Simulation summary

Formula & Space group & Case & Functional & Remark & Result \\
\hline
S-covered Ni(111) at a coverage of 14.4 S atoms/nm², starting from the clean surface & - & reaction H2S(g) → S(surface) + H2(g), surface unit cell of 0.62 nm² & rev-vdW-DF2//r2SCAN+rVV10 & r2SCAN+rVV10 missed its lab check; a rebuilt layer, which a real surface needn't reach; its electronic state is in doubt & coverage-averaged reaction energy, 0 → this coverage -1.24 eV \\
bond cleavage in Mo(NH$_{3}$)F$_{2}$* yielding Mo(NH$_{2}$)F$_{2}$* and H* on the Mo/N-terminated (001) facet of β-phase Mo$_{2}$N & - & - & RPBE//rev-vdW-DF2 & - & activation energy from the adsorbed reactant 1.13 eV \\
the gas-phase dissociative electron attachment e⁻ + TaF4(NH2) → TaF3(NH2) + F⁻ & - & - & ωB97M-V//ωB97X-D3(BJ) & not checked against measurements & thermochemical threshold at 0 K 2.89 eV \\
layered hexagonal (held flat) AlN with Sc on 50% of the cation sites & - & clamped to the wurtzite phase's (0001) plane at 0% biaxial strain, one quasi-random Al24Sc24N48 cell & r2SCAN+rVV10 & - & mean Bader net atomic charge on aluminum 2.51 e; mean Bader net atomic charge on scandium 1.86 e; mean Bader net atomic charge on nitrogen -2.19 e \\
the gas-phase reaction Hf(OEt)4 + HF → HfF(OEt)3 + EtOH & - & - & ωB97M-V//PBE0-D3(BJ) & not checked against measurements & enthalpy of reaction at 298 K -47.9 kJ/mol; free energy change ΔG for the reaction at 298 K, 1 bar -53 kJ/mol; free energy change ΔG for the reaction at 500 K, 1 bar -59 kJ/mol; free energy change ΔG for the reaction at 700 K, 1 bar -65 kJ/mol \\
gaseous Ir(dmae) & - & name: (2-dimethylaminoethoxo)iridium & ωB97M-V//ωB97X-D3(BJ) & a ground state's spin is unsure & weight of Ir-centered 6s orbitals in the relaxed anion's excess-electron orbital 55 %; weight of Ir-centered 5d orbitals in the relaxed anion's excess-electron orbital 9 %; weight of O-centered 2p orbitals in the relaxed anion's excess-electron orbital 7 %; residual weight of the relaxed anion's extra-electron orbital after projecting out the occupied free-atom shells 21 %; excess-electron orbital RMS radius (optimised anion) 2.1 angstrom \\
Si-terminated bare CoSi$_{2}$(111) surface (outermost trilayer Si-Co-Si) & - & C atom (bonded to 2 H and 2 C) of intact adsorbed CpH, surface coverage 0.91 nm⁻² & r2SCAN+rVV10 & - & carbon–hydrogen bond length 1.09 angstrom; interatomic distance between bonded C atoms 1.55 angstrom; vertical position with respect to the top non-H surface atom prior to adsorption 2.3 angstrom \\
near-interface Si dangling bond with two O and one Si back-bonds at SiO$_{2}$ on Si(111) & - & 1.4 Å into the amorphous SiO2 from interface 1, total charge 0, reaction: Si• + H2 → Si-H + H & HSE06 & one path at one site in one model; the released atom ends up bonded, not free; an end point may not be fully relaxed; more than one step, with one saddle converged; this method missed its lab check & energy of the transition state with respect to the neutral dangling bond plus free H$_{2}$ 0.66 eV \\
gas-phase dissociative ionization e⁻ + TiCl4(PMe3) → TiCl4 + PMe3⁺ + 2 e⁻ & - & - & r2SCAN-D4//ωB97X-D3(BJ) & not checked against measurements & thermochemical threshold at 0 K 8.34 eV \\
beta-Si$_{3}$N$_{4}$ & P6$_{3}$/m & As incorporated on the Si sublattice, charge 0, spin 1/2, about Cs symmetry, nucleus: N with 2 Si at 1.73 Å and 1 As at 1.84 Å, 1.84 Å from the atom with the most spin & DD-PBE0 on HSE06 geometries & this charge is never the stable one & ¹⁴N isotropic hyperfine coupling constant 32.3 MHz; ¹⁴N anisotropic hyperfine constant b (A∥ = a + 2b) 3.51 MHz; ¹⁴N nuclear quadrupole coupling constant -3.06 MHz; spin-up minus spin-down electron count in the atom's Voronoi cell 0.068 electrons \\
4H-SiC & P6$_{3}$mc & O–N defect pair (O$_{C}$–N$_{C}$), 4H polytype, charge 0, spin 1/2, on the hexagonal site of C and the quasi-cubic site of C, about Cs symmetry, nucleus: Si with 3 C at 1.86 to 2.00 Å and 1 Si at 2.47 Å, 2.47 Å from the atom with the most spin & HSE06 & this charge is never the stable one & spin-up minus spin-down electron count in the atom's Voronoi cell 0.016 electrons; s-projected spin magnetization within the atom's PAW sphere 0.003 electrons; N$_{p}$↑ − N$_{p}$↓ in the atom's PAW sphere 0.004 electrons; d-orbital spin population in the atom's PAW sphere 0.002 electrons \\
3-hexyne adsorbed on dried amorphous SiO2, with strained, exposed Si and 1.4 free OH per nm² & - & molecular adsorbate, areal density 0.69 nm⁻² & r2SCAN+rVV10 & this method missed its lab check; one small patch, and a learned potential made the glass; the surface is metastable, as it has a lower form; at best metastable, as a reacted form is lower in r2SCAN+rVV10 & E$_{slab}$+ads − E$_{slab}$ − E$_{ads}$,free -0.87 eV \\
CH3CHCH2 adsorbed on Rh(111) precovered with 9.9 CO per nm² & - & 1.01 nm² cell & r2SCAN+rVV10//rev-vdW-DF2 & the same calculation in rev-vdW-DF2 missed its lab check on clean surfaces; the slab's lower magnetic state isn't used & chemisorption or physisorption energy (negative if bound) -0.78 eV; ΔE$_{ads}$ relative to the clean surface (positive = weaker adsorption) 0.77 eV \\
amorphous In-Zn oxide (In:Zn = 2:1) & - & O atom (bonded to 3 In and 1 Zn; 2.75 Å from the defect) at interstitial H (charge +1; as a hydroxyl; nearest metals Zn at 2.4 Å, In at 2.7 Å, In at 2.7 Å, Zn at 2.8 Å and In at 2.9 Å) & LAK on r2SCAN geometries & such values missed their lab check; a learned potential made the glass; includes a lasting rearrangement of the glass; the sign means little, as η is near 1 & C_Q(¹⁷O) 2.71 MHz \\
bare monoclinic ZrO2(-111) & - & surface Zr atom (bonded to 6 O, and to Cl of the adsorbate; 1.3 Å below the adsorbate-free surface's top heavy atom; one of 4 alike) beside reacted SiHCl3 (split into Cl2HSi (on O and Zr) and Cl (on Zr)), coverage 0.75 per nm² & r2SCAN on r2SCAN+rVV10 geometries & other products may be lower & ground-state partial charge on Zr from Bader analysis 2.63 e; Bader charge on core-ionised Zr, counting the hole's positive charge 2.66 e; highest minus lowest initial-state Zr 3d5/2 core-level shift (CLS) among like atoms 0.36 eV \\
reaction RhH(PF3)4(g) + AlH3(N(CH3)3)(g) → RhAl(s) + N(CH3)3(g) + 4 PF3(g) + 2 H2(g) & - & - & r2SCAN+rVV10//rev-vdW-DF2 & this method missed its lab check, putting depositions too far uphill & ΔE$_{elec}$ of reaction 0.50 eV; ΔG$_{rxn}$ (200 °C, each gas at 1 bar) -3.18 eV; ΔG$_{rxn}$ (300 °C, each gas at 1 bar) -3.88 eV; ΔG$_{rxn}$ (400 °C, each gas at 1 bar) -4.56 eV \\
AlN & - & Sr incorporated on the Al sublattice, q = -1, w/o free-carrier scattering, directional avg. & HSE06 (partly with r2SCAN force constants) + T-matrix and Boltzmann transport & the same calculation in r2SCAN missed its lab check on dopants that give free carriers; the defect's scattering is probably a little low & defect density required to reduce the lattice thermal conductivity by 10% at 300 K 1.8e+18 per cm³; defect density required to reduce the lattice thermal conductivity by 50% at 300 K 3.9e+19 per cm³ \\
Mo & Im-3m & Ta on Mo's site at the 1/2⟨111⟩ 71° mixed dislocation, Burgers vector 1/2⟨111⟩, line along ⟨111⟩, glide plane (110), one defect per 8.1 Å of line & RPBE on PBEsol geometries & the same calculation in r2SCAN missed its lab check in other metals & dislocation binding energy E$_{b}$ (E$_{b}$ > 0 means attraction) 0.17 eV \\
amorphous In-Zn-O with In:Zn = 1:2 & - & O atom (bonded to 3 In and 1 Zn; 2.80 Å from the defect) at an O vacancy holding two H (charge 0; as two H on metals; the missing O was bonded to 4 In; nearest metals In at 2.3 Å, In at 2.6 Å, In at 2.6 Å, In at 2.8 Å and Zn at 3.0 Å) & r²SCAN & not checked against measurements; a learned potential made the glass; with the core hole its sign may differ & initial-state O 1s binding energy relative to the average for oxygen in the defect-free film 0.14 eV; initial-state chemical shift of the O 1s XPS binding energy from the same atom's defect-free value 0.14 eV \\
InAl$_{7}$N$_{8}$ & Cm & Zn incorporated on the In sublattice, ordered alloy, chemical potentials vs. elemental references: -0.03 eV (Zn), 0 eV (In) & r2SCAN with HSE06 band edges & not checked against measurements & E$_{f}$(q = -1, E$_{F}$ = E$_{VBM}$) 2.29 eV; defect formation energy at mid-gap 0.02 eV \\
CCCC(ads) → 2 C2(ads) on NiAl(110) with Al/Ni termination & - & - & optB88-vdW//rev-vdW-DF2 & the same calculation in rev-vdW-DF2 missed its lab check & activation energy from the adsorbed reactant 0.62 eV \\
a-InGaZnO (In:Ga:Zn = 1:3:6) & - & Ga atom (neighbours O at 1.79, 1.83, 1.84 and 1.91 Å; nearest metal Ga at 3.03 Å), quenched structure 3, no defects & r2SCAN ΔSCF & not checked against measurements; a learned potential made the glass & XPS chemical shift ΔE$_{b}$ of the Ga 2p level relative to its mean in the defect-free film -0.13 eV \\
Al at the Σ11 (113)[1-10] symmetric tilt grain boundary in fcc Ir & - & substituting for Ir, 8.16 solute atoms per nm² & r2SCAN + Landauer transport & this method missed its lab check on pure metals' clean boundaries; may not be converged & impurity-induced excess boundary resistance (resistance × area) 0.568 fΩ m²; specific resistance (resistance × area) 0.852 fΩ m²; average probability of electron reflection 63.4 %; specific Landauer conductance (per unit area) 0.7446 ×10¹⁵ S/m² \\
OSG network (SiCOH) of composition Si$_{22}$C$_{22}$O$_{33}$H$_{66}$ with as many CH3 groups as silicon atoms & - & one Ne atom, bottleneck of one cell, d(center–nearest atom) = 1.56 Å in the unperturbed host, guest–host d$_{min}$ = 2.48 Å for Ne···H & PBE0-D3(BJ) on r2SCAN+rVV10 geometries & not checked against measurements; the glass is a bond-switching model & percolation barrier for permeation through the glass, measured from the free gas 0.09 eV; diffusion barrier (highest point on the lowest-barrier path through the glass, relative to the lowest-energy site) 0.16 eV \\